Simulation summary

## Si substituting for Al at the (112)[1-10] symmetric tilt grain boundary in θ-CuAl2, substituting on the most compressed Al site, one solute atom per 0.83 nm²
r2SCAN results
remark: not checked against measurements
segregation energy from substitutional solution in the CuAl₂ bulk (negative when the solute is bound): 0.21 eV

## the reaction AlCl2F* → AlCl2* + F* on Al/Co-terminated CoAl(110)
RPBE//rev-vdW-DF2 results
remark: this method puts whole depositions too far uphill
ΔE_rxn (species adsorbed separately): 0.60 eV